DFT results

Formula, Space group, Case, Method, Remark, Result
tetragonal Zn2CoY3, P4/mmm, -, PBEsol, -, spin polarisation near the Fermi level -11.31 %; largest spin moment on one atom 0.732 μB; magnetocrystalline anisotropy (positive for an easy axis) 0.006 meV/atom; magnetocrystalline anisotropy per volume (positive for an easy axis) 0.049 MJ/m³; orbital moment of the most magnetic element 0.054 μB
tetragonal FeCaSrBaO6, P42/mmc, -, PBEsol, -, volume 13.2 Å³ per atom
C6H8N2O2, P21/c, -, DD-PBE0, -, calculated smallest direct gap 4.563 eV
tetragonal NiCoFe2, P4/mmm, -, SevenNet-0 (machine-learned potential), -, shear modulus (Hill average) 44.99 GPa; Young's modulus (Hill average) 124.4 GPa; elastic constant C11 201.0 GPa; elastic constant C12 178.1 GPa; elastic constant C13 160.6 GPa; elastic constant C33 198.3 GPa
tetragonal ordered CeSeBr0.5Cl0.5, P-4m2, +2% uniaxial strain along [001], PBEsol, -, volume 24.5 Å³ per atom
monoclinic BiNiLaBaO6, Cm, -, M08-SO, doubtful, calculated smallest direct gap 2.764 eV
Cd2Fe2Ge2N, C2/m, -, PBEsol, -, calculated band gap 0.00 eV
rhombohedral ZnPbTe2, R3m, +2% biaxial strain in the (0001) plane, DD-r2SCANH, -, calculated smallest direct gap 1.283 eV
rhombohedral AgSr2O2Cl, R-3m, -, HSE06, doubtful: it includes the strain energy of another functional's geometry, energy of formation -2.15 eV per atom
Ru5Pt2Si2Ge2, P3m1, at 15 GPa, MS0, -, volume 13.6 Å³ per atom
cubic Au7Nb, Fm-3m, -, PBEsol, "doubtful: the cells may be in different spin or electronic states, so their differences needn't come from the stated change", shear modulus (Hill average) 23.72 GPa; Young's modulus (Hill average) 68.14 GPa; elastic constant C11 197.0 GPa; elastic constant C12 168.5 GPa; elastic constant C44 33.44 GPa
rhombohedral ordered Ni3Si0.5Ge0.5, R-3m, +1.5% uniaxial strain along [0001], MACE-MPA-0 (machine-learned potential), -, "energy relative to the unstrained cell 2.173 meV/atom; uniaxial stress, positive in tension 4.141 GPa"